Computed values

According to HISS+SOC, GaAlB₂Sb₄ [Amm2, orthorhombic] has an average volume per atom of 22.8 Å³ per atom.